Relaxed structures from a DFT study of interstitial O near the interface of amorphous Al2O3 on amorphous SiO2

They can include metastable forms and reference structures, such as a clean host or a free molecule. Learned potentials proposed many of the starting structures, and made any amorphous part.

A periodic cell (Al52O149Si35), relaxed in r2SCAN:
236
Lattice="11 0 0 0 11 0 0 0 24.3453" pbc="T T T"
Al 5.423 1.042 0.09
Al 2.496 2.86 0.057
O 0.952 2.018 0.215
Si 7.045 7.489 0.243
O 3.974 8.932 0.248
O 3.02 6.138 0.304
O 4.134 2.196 0.422
Si 8.821 5.25 0.405
Al 5.926 4.879 0.576
O 2.204 10.597 0.632
Al 0.509 0.385 0.847
Al 10.5 2.908 0.774
O 7.587 4.406 1.108
O 9.677 1.418 1.202
O 6.001 6.6 1.173
Al 9.817 7.812 1.195
O 8.054 8.378 1.208
O 1.811 8.136 1.573
Al 3.707 10.216 1.56
O 5.127 0.245 1.699
O 2.575 3.541 1.724
O 9.449 6.111 1.657
Al 2.362 6.46 1.869
Al 4.154 2.937 2.123
O 5.38 4.146 2.062
O 10.858 3.578 2.367
Al 8.537 1.276 2.528
O 10.49 8.542 2.583
O 0.514 10.897 2.58
O 7.501 10.867 2.741
O 1.16 5.577 2.804
Al 7.401 9.123 2.817
Al 10.292 5.2 2.946
Al 5.38 6.833 2.916
Al 1.208 9.246 2.862
O 7.098 2.303 3.002
Al 7.095 4.156 2.97
O 5.798 8.502 2.962
Al 1.494 3.721 3.122
O 3.022 9.945 3.147
Al 5.931 0.898 3.225
O 3.622 6.554 3.189
O 4.407 2.016 3.604
O 8.721 4.441 3.659
O 1.616 2.045 3.896
O 6.317 5.646 3.904
Al 0.28 0.933 3.978
O 9.551 1.395 3.978
O 8.378 8.405 4.069
O 10.191 6.276 4.321
Al 10.181 8.008 4.318
O 2.724 4.128 4.377
O 0.961 8.576 4.492
O 5.542 10.863 4.644
Al 3.848 10.324 4.652
Al 3.01 5.803 4.755
Al 3.124 2.386 4.952
Al 9.116 5.206 5.321
Al 9.358 2.377 5.44
O 10.835 3.298 5.428
O 0.22 10.924 5.479
O 2.974 0.566 5.578
O 3.544 8.838 5.586
Al 6.198 5.965 5.737
O 4.382 5.738 5.801
Al 7.866 8.233 5.778
Al 1.858 8.358 5.948
O 8.336 3.676 6.04
O 7.983 6.408 5.975
O 1.971 6.619 6.11
O 6.085 7.753 6.146
O 7.955 10.055 6.091
Al 6.487 0.054 6.197
O 9.821 8.36 6.174
Al 9.674 10.431 6.452
Al 1.589 0.175 6.584
O 6.538 1.699 6.562
O 3.498 3.001 6.649
O 10.271 5.49 6.717
O 9.446 1.236 6.763
Al 4.707 8.553 6.869
Al 10.962 3.941 7.023
O 6.075 4.628 7.01
Al 7.078 3.196 7.139
Al 4.313 4.58 7.244
O 5.578 10.026 7.238
O 1.674 9.531 7.335
Al 9.794 6.929 7.602
O 1.25 1.476 7.697
O 1.532 4.258 7.67
Al 1.821 5.972 7.829
Al 2.502 2.829 8.229
O 10.114 10.482 8.193
Al 10.488 1.323 8.336
O 3.527 5.901 8.319
O 10.11 3.123 8.371
O 0.439 6.988 8.445
O 8.739 8.136 8.513
O 3.977 8.768 8.504
O 8.685 5.71 8.739
O 7.335 3.307 8.941
O 4.23 3.63 8.947
Al 2.407 9.396 8.999
Al 5.691 9.632 8.98
Al 8.917 9.725 9.234
Al 8.957 4.062 9.332
O 7.305 10.417 9.307
Al 7.717 7.015 9.401
O 6.198 7.944 9.619
O 5.032 0.141 9.693
Al 5.804 3.666 9.815
O 1.904 2.74 9.918
O 2.403 10.873 9.947
Al 3.695 5.357 10.112
O 1.737 5.472 10.145
O 10.807 1.046 10.178
Al 0.656 6.894 10.224
O 1.874 8.225 10.295
O 5.596 5.309 10.376
Al 6.646 0.67 10.498
Al 1.559 1.253 10.8
O 8.268 1.248 10.931
O 9.766 4.171 10.876
O 9.488 9.887 10.851
O 5.891 2.425 11.088
O 7.758 6.764 11.136
O 3.982 6.882 11.116
Al 4.003 10.844 11.087
Si 9.627 0.436 11.216
Al 1.494 3.971 11.245
Al 5.837 6.988 11.218
O 10.297 7.273 11.171
Si 2.909 7.997 11.613
O 3.302 4.157 11.655
O 3.669 9.339 11.861
O 5.78 10.938 11.921
O 3.057 0.991 12.044
Si 9.036 7.089 12.142
O 0.925 2.388 12.177
O 7.576 3.997 12.213
Si 9.158 4.304 12.374
Si 6.415 2.982 12.581
O 0.886 4.973 12.569
O 10.173 0.646 12.727
O 1.978 7.392 12.768
O 5.997 7.779 12.79
O 9.246 5.764 13.037
O 8.567 8.254 13.157
Si 10.78 2.039 13.312
O 5.292 3.889 13.309
Si 3.686 4.026 13.252
O 9.711 3.215 13.399
Si 6.062 0.264 13.482
O 6.82 1.711 13.5
Si 1.634 5.984 13.544
Si 3.203 1.1 13.681
Si 7.067 8.439 13.791
O 3.097 2.688 13.983
O 3.065 5.314 14.014
O 6.888 10.047 14.09
O 4.615 0.489 14.169
O 2.073 0.195 14.394
O 0.691 6.363 14.771
O 0.189 1.815 14.853
O 6.996 7.804 15.285
Si 1.038 0.644 15.567
O 0.099 10.479 16.136
Si 0.031 6.493 16.216
O 9.75 5.52 16.427
O 10.543 8.006 16.436
O 1.917 1.214 16.777
Si 6.711 8.081 16.841
O 5.332 7.339 17.217
Si 10.683 9.377 17.248
O 6.855 9.672 17.222
O 1.144 6.104 17.303
O 8.302 1.082 17.619
O 1.681 3.582 17.746
Si 8.976 5.292 17.825
O 7.844 7.393 17.837
O 3.022 8.083 17.835
O 7.475 5.959 17.856
O 8.628 3.72 17.951
O 9.319 9.75 18.004
Si 1.915 2.048 18.14
Si 7.937 10.547 18.088
O 3.469 5.523 18.233
Si 1.902 5.088 18.276
Si 4.162 7.004 18.258
O 0.742 9.243 18.451
Si 8.221 2.345 18.655
O 3.342 1.898 18.891
Si 2.229 8.944 18.934
O 9.861 5.959 19.012
O 3.02 10.323 19.12
O 0.82 1.395 19.176
O 6.694 2.259 19.23
O 7.351 10.739 19.604
O 1.208 5.125 19.752
O 4.621 7.238 19.808
Si 3.462 0.64 19.91
O 9.186 2.172 19.969
Si 6.464 0.973 20.21
Si 10.748 5.577 20.317
O 2.257 8.1 20.322
O 4.961 0.477 20.36
Si 0.883 1.194 20.804
O 9.777 4.511 21.059
Si 3.604 7.54 21.051
O 2.439 0.88 21.166
Si 9.796 2.937 21.273
O 10.91 0.073 21.424
O 0.363 2.566 21.466
O 0.042 6.639 21.465
O 6.828 1.451 21.685
O 4.261 8.728 21.941
O 3.359 6.254 21.974
O 9.932 8.824 22.078
O 8.996 2.487 22.606
Si 0.03 7.752 22.606
Si 10.063 10.333 22.599
O 8.582 10.927 22.834
Si 7.862 1.366 22.899
O 1.508 8.362 22.867
O 2.555 4.02 23.163
Si 3.475 5.331 23.305
Si 4.948 9.248 23.278
O 5.137 10.816 23.28
O 5.039 4.888 23.49
O 6.322 8.42 23.535
O 7.945 6.329 23.863
O 10.52 7.302 24.071
O 10.785 10.297 24.051
O 9.926 4.271 24.206
O 7.032 1.646 24.256
Al 2.142 8.897 24.339

A periodic cell (Al52O149Si35), relaxed in r2SCAN:
236
Lattice="11 0 0 0 11 0 0 0 24.3453" pbc="T T T"
Al 2.382 8.457 0.011
Al 5.378 1.017 0.123
Al 2.509 2.921 0.104
O 2.888 6.371 0.173
Si 7.131 7.444 0.222
O 1.043 1.972 0.326
O 4.185 8.76 0.292
Si 8.915 5.202 0.406
O 4.088 2.174 0.468
Al 6.008 4.838 0.563
O 2.363 10.335 0.569
Al 0.847 0.24 0.747
Al 10.527 2.841 0.826
O 7.665 4.374 1.107
O 9.465 1.556 1.16
O 6.08 6.564 1.156
Al 9.855 7.803 1.203
O 8.094 8.349 1.212
O 9.533 6.091 1.648
Al 3.818 10.04 1.579
O 5.13 0.202 1.717
O 2.645 3.702 1.733
O 1.876 8.033 1.665
Al 2.391 6.351 1.903
O 5.445 4.119 2.047
Al 4.18 2.955 2.148
O 10.921 3.55 2.394
Al 8.503 1.279 2.535
O 0.613 10.881 2.494
O 10.52 8.551 2.583
Al 7.412 9.105 2.808
O 7.492 10.847 2.756
O 1.195 5.552 2.899
Al 5.444 6.787 2.898
O 5.803 8.475 2.93
Al 1.256 9.211 2.858
Al 7.138 4.116 2.973
Al 10.329 5.167 2.961
O 7.086 2.283 3.082
Al 5.926 0.87 3.241
Al 1.529 3.692 3.156
O 3.696 6.446 3.155
O 3.064 9.882 3.153
O 4.421 2 3.605
O 8.765 4.398 3.654
Al 0.314 0.894 3.91
O 9.584 1.347 3.945
O 1.666 1.999 3.852
O 6.37 5.612 3.906
O 8.384 8.369 4.054
O 10.184 6.262 4.314
Al 10.2 7.992 4.306
O 2.763 4.073 4.402
O 0.983 8.546 4.488
Al 3.044 5.754 4.746
Al 3.863 10.272 4.662
O 5.545 10.827 4.653
Al 3.15 2.33 4.956
Al 9.131 5.169 5.313
Al 9.394 2.326 5.409
O 10.882 3.229 5.412
O 0.236 10.891 5.431
O 2.985 0.518 5.57
O 3.56 8.779 5.58
Al 6.223 5.919 5.74
O 4.409 5.694 5.801
Al 7.885 8.196 5.767
Al 1.873 8.31 5.941
O 8.367 3.624 6.025
O 8.013 6.371 5.997
O 1.994 6.568 6.082
O 6.105 7.709 6.116
O 7.966 10.013 6.083
Al 6.497 0.007 6.202
O 9.841 8.333 6.15
Al 9.69 10.39 6.423
Al 1.588 0.13 6.559
O 6.547 1.647 6.579
O 3.517 2.939 6.65
O 9.464 1.19 6.738
O 10.31 5.431 6.684
Al 4.724 8.488 6.858
Al 10.978 3.874 7.009
O 6.098 4.572 7.002
Al 7.108 3.144 7.132
Al 4.333 4.513 7.238
O 5.589 9.965 7.23
O 1.678 9.488 7.317
Al 9.813 6.865 7.567
O 1.259 1.42 7.688
O 1.542 4.194 7.663
Al 1.832 5.908 7.782
Al 2.513 2.768 8.232
O 10.12 10.434 8.168
Al 10.498 1.268 8.323
O 3.523 5.816 8.309
O 10.12 3.065 8.358
O 0.462 6.925 8.411
O 8.766 8.072 8.481
O 3.975 8.704 8.485
O 8.719 5.64 8.699
O 7.346 3.249 8.938
O 4.233 3.547 8.944
Al 2.409 9.344 8.984
Al 5.694 9.556 8.967
Al 8.935 9.658 9.21
Al 8.968 4 9.32
Al 7.741 6.942 9.347
O 7.311 10.32 9.313
O 6.203 7.838 9.534
O 5.037 0.06 9.689
Al 5.807 3.569 9.816
O 1.909 2.685 9.922
O 2.409 10.819 9.936
Al 3.677 5.261 10.101
O 10.812 0.991 10.165
O 1.724 5.397 10.165
Al 0.663 6.828 10.191
O 1.864 8.168 10.271
O 5.578 5.209 10.362
Al 6.649 0.574 10.503
Al 1.562 1.195 10.794
O 9.525 9.815 10.82
O 8.271 1.159 10.922
O 9.752 4.096 10.874
O 3.967 6.812 11.046
O 5.891 2.325 11.087
O 7.756 6.654 11.072
Al 5.821 6.886 11.122
O 10.293 7.182 11.127
Al 3.999 10.774 11.082
Si 9.639 0.361 11.199
Al 1.485 3.912 11.27
Si 2.909 7.922 11.579
O 3.298 4.089 11.67
O 3.658 9.265 11.84
O 5.775 10.841 11.917
O 3.046 0.91 12.055
Si 9.025 6.998 12.084
O 0.918 2.326 12.171
O 7.556 3.898 12.221
Si 9.133 4.224 12.367
Si 6.411 2.862 12.591
O 0.886 4.898 12.622
O 10.181 0.572 12.711
O 1.993 7.311 12.741
O 5.953 7.702 12.657
O 9.227 5.692 13.012
O 8.534 8.18 13.064
Si 10.77 1.972 13.299
O 5.286 3.765 13.324
Si 3.684 3.951 13.265
O 9.693 3.138 13.39
Si 6.052 0.132 13.486
O 6.828 1.579 13.496
Si 1.647 5.933 13.564
Si 3.201 1.029 13.692
Si 7.023 8.279 13.696
O 3.081 2.617 13.992
O 3.076 5.247 14.031
O 6.817 9.864 14.079
O 4.611 0.407 14.167
O 2.08 0.146 14.446
O 0.169 1.762 14.841
O 0.737 6.399 14.801
O 6.952 7.379 15.054
Si 1.027 0.624 15.587
O 0.102 10.443 16.147
Si 0.051 6.524 16.238
O 9.872 5.437 16.479
O 10.416 7.993 16.49
Si 6.76 7.513 16.644
O 7 9.155 16.701
O 1.851 1.256 16.805
O 5.334 6.966 17.154
Si 10.664 9.377 17.281
O 1.171 6.253 17.359
O 7.79 6.636 17.504
O 1.617 3.669 17.718
O 8.353 1.285 17.798
Si 8.902 5.519 17.777
O 3.193 8.163 17.834
O 6.742 9.868 17.939
O 8.271 4.035 17.984
Si 1.852 2.138 18.137
O 9.364 9.884 18.097
Si 1.824 5.151 18.321
Si 4.191 6.955 18.27
O 3.393 5.539 18.373
O 0.794 9.166 18.409
Si 8.064 10.773 18.387
Si 8.108 2.619 18.726
O 3.283 1.986 18.886
Si 2.3 8.976 18.905
O 9.724 6.06 19.071
O 2.959 10.414 19.134
O 0.741 1.549 19.19
O 6.597 2.42 19.312
O 1.074 5.159 19.763
O 4.733 7.228 19.793
O 7.531 0.04 19.912
Si 3.42 0.734 19.912
O 9.131 2.557 19.992
O 4.936 0.558 20.346
Si 6.416 1.163 20.335
O 2.364 8.121 20.286
Si 10.67 5.737 20.351
Si 0.813 1.334 20.812
Si 3.695 7.541 21.013
O 2.379 1.006 21.155
O 9.779 4.747 21.27
O 10.816 0.2 21.361
Si 9.742 3.159 21.369
O 0.045 6.899 21.364
O 0.286 2.679 21.536
O 6.653 1.687 21.822
O 3.387 6.24 21.907
O 4.34 8.678 21.97
O 9.889 8.973 22.135
O 8.867 2.684 22.641
Si 0.031 7.914 22.602
Si 10.001 10.505 22.593
O 8.515 0.11 22.812
O 1.533 8.44 22.881
Si 7.776 1.534 22.97
O 2.513 4.092 23.22
Si 3.444 5.394 23.281
Si 5.071 9.188 23.289
O 5.197 10.759 23.321
O 6.463 8.371 23.47
O 4.978 4.941 23.574
O 8.028 6.27 23.857
O 10.765 10.51 24.001
O 10.546 7.38 24.052
O 10.067 4.256 24.247
O 6.933 1.748 24.33

A periodic cell (Al52O149Si35, charge +1, net moment 1 μB), relaxed in r2SCAN:
236
Lattice="11 0 0 0 11 0 0 0 24.3453" pbc="T T T"
Al 2.39 8.445 0.018
Al 5.362 1.011 0.129
Al 2.503 2.924 0.11
O 2.89 6.365 0.171
Si 7.131 7.442 0.223
O 1.04 1.97 0.331
O 4.193 8.749 0.294
Si 8.914 5.199 0.406
O 4.077 2.171 0.477
Al 6.008 4.835 0.561
O 2.375 10.322 0.573
Al 0.866 0.234 0.747
Al 10.521 2.837 0.826
O 7.665 4.371 1.108
O 9.444 1.563 1.152
O 6.077 6.561 1.154
Al 9.849 7.807 1.209
O 8.09 8.347 1.217
O 9.538 6.089 1.644
Al 3.828 10.022 1.591
O 5.13 0.196 1.72
O 2.637 3.71 1.738
O 1.876 8.021 1.668
Al 2.39 6.338 1.905
O 5.441 4.117 2.045
Al 4.172 2.958 2.155
O 10.912 3.548 2.395
Al 8.501 1.278 2.538
O 0.617 10.874 2.49
O 10.518 8.55 2.588
Al 7.405 9.106 2.811
O 7.49 10.847 2.761
O 1.186 5.549 2.906
Al 5.439 6.786 2.897
O 5.793 8.477 2.923
Al 1.26 9.202 2.861
Al 7.125 4.115 2.971
Al 10.333 5.169 2.956
O 7.086 2.285 3.086
Al 5.924 0.871 3.246
Al 1.521 3.687 3.166
O 3.693 6.437 3.156
O 3.063 9.873 3.16
O 4.418 1.999 3.607
O 8.759 4.415 3.652
Al 0.313 0.88 3.908
O 9.588 1.349 3.944
O 1.656 1.996 3.862
O 6.37 5.611 3.905
O 8.379 8.366 4.056
O 10.171 6.263 4.316
Al 10.196 8.001 4.31
O 2.759 4.069 4.407
O 0.981 8.539 4.492
Al 3.863 10.268 4.668
O 5.544 10.825 4.656
Al 3.045 5.749 4.751
Al 3.151 2.327 4.963
Al 9.124 5.165 5.322
Al 9.395 2.318 5.413
O 10.871 3.246 5.407
O 0.234 10.885 5.432
O 2.983 0.517 5.572
O 3.561 8.778 5.588
Al 6.221 5.918 5.743
O 4.411 5.686 5.803
Al 7.88 8.195 5.77
Al 1.874 8.307 5.945
O 8.369 3.619 6.023
O 8.009 6.369 5.998
O 1.995 6.564 6.083
O 6.102 7.709 6.118
O 7.968 10.011 6.085
Al 6.498 0.005 6.203
O 9.84 8.329 6.154
Al 9.69 10.386 6.431
Al 1.587 0.128 6.562
O 6.556 1.647 6.577
O 9.472 1.189 6.743
O 3.52 2.936 6.655
O 10.31 5.434 6.681
Al 4.725 8.491 6.866
Al 10.978 3.874 7.015
O 6.103 4.572 7.006
Al 7.109 3.142 7.138
Al 4.339 4.508 7.242
O 5.592 9.967 7.237
O 1.676 9.487 7.32
Al 9.823 6.875 7.568
O 1.258 1.421 7.689
O 1.542 4.193 7.664
Al 1.839 5.906 7.785
Al 2.515 2.766 8.235
O 10.122 10.434 8.176
Al 10.501 1.267 8.33
O 3.529 5.813 8.31
O 10.119 3.066 8.362
O 0.467 6.922 8.411
O 8.775 8.073 8.488
O 3.977 8.71 8.494
O 8.728 5.637 8.698
O 7.347 3.245 8.945
O 4.233 3.544 8.953
Al 2.408 9.346 8.985
Al 5.699 9.556 8.972
Al 8.941 9.657 9.221
Al 8.968 3.998 9.327
Al 7.746 6.939 9.341
O 7.316 10.314 9.326
O 6.205 7.83 9.523
O 5.047 0.059 9.707
Al 5.808 3.56 9.825
O 1.909 2.686 9.925
O 2.413 10.82 9.942
Al 3.679 5.254 10.1
O 10.815 0.992 10.173
O 1.727 5.396 10.169
Al 0.666 6.827 10.191
O 1.864 8.17 10.272
O 5.58 5.201 10.369
Al 6.658 0.567 10.516
Al 1.564 1.196 10.797
O 9.528 9.816 10.833
O 8.275 1.161 10.933
O 9.744 4.101 10.884
O 3.967 6.81 11.039
O 5.896 2.319 11.105
O 7.757 6.66 11.071
Al 5.816 6.883 11.101
O 10.298 7.186 11.133
Al 3.995 10.769 11.084
Si 9.643 0.363 11.208
Al 1.488 3.911 11.271
Si 2.912 7.922 11.573
O 3.3 4.087 11.678
O 3.659 9.264 11.847
O 5.797 10.818 11.936
O 3.056 0.912 12.061
Si 9.026 7.003 12.08
O 0.923 2.325 12.178
O 7.555 3.9 12.251
Si 9.133 4.231 12.378
Si 6.414 2.858 12.607
O 0.886 4.898 12.624
O 5.939 7.721 12.632
O 10.178 0.578 12.723
O 2 7.311 12.74
O 9.222 5.705 13.02
O 8.524 8.19 13.062
Si 10.771 1.978 13.303
O 5.284 3.755 13.344
Si 3.683 3.947 13.272
O 9.703 3.152 13.404
Si 6.049 0.133 13.5
O 6.832 1.573 13.517
Si 1.653 5.933 13.555
Si 3.201 1.031 13.696
Si 7.009 8.289 13.66
O 3.075 2.616 14.004
O 3.077 5.247 14.038
O 6.784 9.85 14.144
O 4.611 0.409 14.182
O 2.084 0.144 14.452
O 0.166 1.762 14.849
O 0.738 6.411 14.79
O 6.921 7.355 15.015
Si 1.031 0.627 15.585
O 0.11 10.438 16.148
Si 0.058 6.528 16.222
O 9.883 5.436 16.474
O 10.394 7.988 16.486
Si 6.729 7.385 16.584
O 1.842 1.251 16.816
O 7.254 9.043 16.753
O 5.286 7.03 17.132
O 1.173 6.273 17.35
Si 10.683 9.366 17.269
O 7.748 6.561 17.473
O 1.625 3.683 17.693
O 6.803 9.882 17.719
O 8.389 1.328 17.772
Si 8.935 5.516 17.78
O 3.181 8.201 17.845
O 8.302 4.045 18.014
Si 1.849 2.156 18.131
O 9.373 9.887 18.09
Si 1.814 5.16 18.309
Si 4.157 6.982 18.282
O 3.384 5.559 18.372
O 0.773 9.145 18.425
Si 8.14 10.839 18.358
Si 8.115 2.638 18.746
O 3.282 1.999 18.878
Si 2.278 8.986 18.932
O 9.722 6.124 19.057
O 0.738 1.596 19.199
O 2.904 10.436 19.164
O 6.593 2.4 19.278
O 1.047 5.157 19.741
O 4.734 7.248 19.786
O 7.466 10.987 19.817
Si 3.396 0.758 19.919
O 9.11 2.513 20.017
O 4.92 0.544 20.314
Si 6.393 1.15 20.307
Si 10.657 5.752 20.344
O 2.361 8.11 20.293
Si 0.811 1.378 20.823
Si 3.697 7.54 21.025
O 2.379 1.063 21.168
O 9.725 4.752 21.209
O 10.824 0.226 21.349
Si 9.719 3.171 21.381
O 0.046 6.879 21.384
O 0.265 2.713 21.553
O 6.673 1.649 21.782
O 3.398 6.23 21.901
O 4.347 8.679 21.969
O 9.922 8.988 22.105
O 8.832 2.709 22.644
Si 0.041 7.919 22.605
Si 10.022 10.516 22.584
O 8.533 0.118 22.791
O 1.548 8.428 22.881
Si 7.77 1.528 22.963
O 2.512 4.088 23.218
Si 3.447 5.387 23.281
Si 5.075 9.186 23.295
O 5.192 10.759 23.317
O 6.469 8.372 23.467
O 4.98 4.932 23.569
O 8.028 6.269 23.857
O 10.782 10.521 23.989
O 10.536 7.405 24.052
O 10.068 4.255 24.241
O 6.91 1.748 24.305

A periodic cell (Al52O149Si35, charge +2, net moment 2 μB), relaxed in r2SCAN:
236
Lattice="11 0 0 0 11 0 0 0 24.3453" pbc="T T T"
Al 2.388 8.442 0.014
Al 5.355 1.015 0.118
Al 2.489 2.917 0.102
O 2.892 6.36 0.172
Si 7.12 7.448 0.22
O 1.025 1.965 0.329
O 4.189 8.752 0.295
Si 8.905 5.208 0.403
O 4.065 2.169 0.471
Al 6.001 4.839 0.548
O 2.366 10.321 0.572
Al 0.855 0.227 0.743
Al 10.509 2.837 0.815
O 7.658 4.378 1.112
O 9.44 1.562 1.162
O 6.066 6.564 1.152
Al 9.843 7.821 1.199
O 8.08 8.351 1.218
O 9.524 6.101 1.645
Al 3.822 10.031 1.582
O 5.127 0.204 1.717
O 2.617 3.694 1.743
O 1.872 8.015 1.665
Al 2.389 6.335 1.899
O 5.428 4.115 2.034
Al 4.162 2.951 2.141
O 10.892 3.549 2.398
Al 8.495 1.273 2.543
O 0.617 10.868 2.492
O 10.518 8.546 2.589
Al 7.401 9.104 2.812
O 7.484 10.847 2.769
Al 10.34 5.18 2.933
O 1.171 5.547 2.898
Al 5.43 6.787 2.891
O 5.793 8.473 2.94
Al 1.265 9.195 2.858
Al 7.098 4.114 2.952
O 7.088 2.292 3.093
Al 5.918 0.872 3.244
Al 1.509 3.68 3.171
O 3.685 6.429 3.16
O 3.063 9.87 3.155
O 4.406 2.003 3.603
O 8.745 4.452 3.648
Al 0.304 0.857 3.909
O 1.626 2 3.893
O 6.364 5.604 3.902
O 9.584 1.347 3.951
O 8.381 8.363 4.059
O 10.16 6.259 4.316
Al 10.194 8.016 4.31
O 2.739 4.069 4.416
O 0.981 8.53 4.493
Al 3.864 10.264 4.663
O 5.542 10.83 4.657
Al 3.047 5.746 4.758
Al 3.15 2.325 4.965
Al 9.119 5.158 5.336
Al 9.391 2.297 5.426
O 10.845 3.28 5.397
O 0.229 10.875 5.438
O 2.981 0.514 5.566
O 3.565 8.776 5.589
Al 6.22 5.919 5.745
O 4.415 5.677 5.804
Al 7.877 8.192 5.773
Al 1.88 8.307 5.947
O 8.377 3.612 6.021
O 8.005 6.364 5.988
O 1.999 6.562 6.09
O 6.103 7.708 6.123
O 7.976 10.009 6.085
Al 6.504 0.003 6.197
O 9.844 8.32 6.158
Al 9.695 10.378 6.447
Al 1.59 0.126 6.563
O 6.583 1.649 6.558
O 3.527 2.932 6.655
O 10.311 5.438 6.679
O 9.486 1.185 6.758
Al 4.73 8.5 6.87
Al 10.985 3.873 7.026
O 6.112 4.569 7.002
Al 7.115 3.142 7.147
Al 4.349 4.5 7.248
O 5.602 9.973 7.24
O 1.68 9.487 7.321
Al 9.84 6.893 7.577
O 1.26 1.429 7.681
O 1.553 4.194 7.66
Al 1.855 5.908 7.797
Al 2.526 2.761 8.239
O 10.132 10.431 8.188
Al 10.513 1.265 8.347
O 3.545 5.809 8.314
O 10.124 3.068 8.365
O 0.478 6.921 8.413
O 8.787 8.077 8.495
O 3.984 8.715 8.496
O 8.745 5.64 8.692
O 7.354 3.249 8.948
O 4.245 3.537 8.95
Al 2.416 9.353 8.988
Al 5.708 9.561 8.976
Al 8.95 9.658 9.238
Al 8.975 4.002 9.337
Al 7.754 6.94 9.34
O 7.326 10.313 9.336
O 6.212 7.83 9.515
O 5.061 0.066 9.71
Al 5.815 3.559 9.834
O 1.915 2.686 9.923
O 2.423 10.829 9.94
Al 3.693 5.257 10.11
O 10.828 0.995 10.182
O 1.735 5.398 10.159
Al 0.672 6.835 10.198
O 1.871 8.174 10.273
O 5.588 5.203 10.369
Al 6.669 0.57 10.525
Al 1.577 1.198 10.808
O 9.536 9.824 10.85
O 8.287 1.171 10.93
O 9.754 4.109 10.889
O 3.973 6.815 11.04
O 5.905 2.322 11.113
O 7.763 6.664 11.07
Al 5.823 6.889 11.097
O 10.301 7.197 11.131
Al 4.008 10.779 11.087
Si 9.653 0.373 11.219
Al 1.496 3.909 11.264
Si 2.922 7.931 11.574
O 3.305 4.092 11.675
O 3.672 9.272 11.842
O 5.811 10.823 11.945
O 3.061 0.917 12.064
Si 9.03 7.013 12.082
O 0.931 2.341 12.183
O 7.567 3.904 12.254
Si 9.142 4.242 12.384
Si 6.423 2.865 12.615
O 0.893 4.931 12.595
O 5.942 7.741 12.62
O 10.186 0.595 12.732
O 2.01 7.327 12.743
O 9.228 5.717 13.023
O 8.524 8.2 13.064
Si 10.783 1.992 13.314
O 5.292 3.767 13.343
Si 3.691 3.951 13.272
O 9.724 3.175 13.415
Si 6.057 0.142 13.509
O 6.841 1.581 13.526
Si 1.662 5.951 13.555
Si 3.207 1.036 13.7
Si 7.008 8.307 13.652
O 3.082 2.622 14.002
O 3.076 5.249 14.034
O 4.617 0.416 14.186
O 6.789 9.859 14.165
O 2.088 0.148 14.45
O 0.733 6.408 14.781
O 0.178 1.771 14.857
O 6.898 7.366 15.005
Si 1.036 0.626 15.588
O 0.108 10.432 16.135
Si 0.058 6.524 16.217
O 9.883 5.432 16.468
O 10.391 7.983 16.48
Si 6.697 7.32 16.566
O 1.843 1.234 16.828
O 7.33 8.968 16.832
O 5.256 7.012 17.121
O 1.175 6.265 17.341
Si 10.691 9.361 17.258
O 7.727 6.521 17.45
O 6.814 9.909 17.604
O 1.616 3.672 17.689
O 8.411 1.346 17.759
Si 8.942 5.51 17.777
O 3.173 8.2 17.846
O 8.315 4.043 18.025
Si 1.845 2.148 18.137
O 9.378 9.887 18.079
Si 1.802 5.148 18.306
Si 4.136 6.973 18.287
Si 8.172 10.865 18.34
O 3.371 5.549 18.382
O 0.769 9.143 18.421
Si 8.118 2.64 18.751
O 3.277 1.997 18.885
Si 2.272 8.985 18.936
O 9.712 6.144 19.049
O 0.734 1.589 19.209
O 2.894 10.433 19.176
O 6.592 2.386 19.259
O 1.025 5.146 19.731
O 4.728 7.246 19.783
O 7.441 10.96 19.77
Si 3.389 0.757 19.926
O 9.1 2.489 20.028
O 4.915 0.535 20.312
Si 6.386 1.138 20.288
Si 10.642 5.75 20.337
O 2.352 8.102 20.292
Si 0.811 1.381 20.834
Si 3.69 7.536 21.023
O 2.38 1.068 21.18
O 9.699 4.745 21.189
O 10.829 0.232 21.376
Si 9.713 3.167 21.381
O 0.039 6.864 21.387
O 0.263 2.722 21.554
O 6.688 1.632 21.76
O 3.389 6.226 21.898
O 4.337 8.675 21.968
O 9.921 8.984 22.099
Si 0.035 7.91 22.601
Si 10.017 10.507 22.592
O 8.836 2.703 22.652
O 8.527 0.108 22.797
O 1.54 8.421 22.883
Si 7.769 1.521 22.954
O 2.497 4.088 23.22
Si 3.439 5.382 23.275
Si 5.066 9.188 23.289
O 5.178 10.762 23.311
O 6.463 8.379 23.465
O 4.972 4.924 23.561
O 8.012 6.27 23.856
O 10.523 7.396 24.047
O 10.759 10.496 24.012
O 10.061 4.264 24.246
O 6.903 1.753 24.292
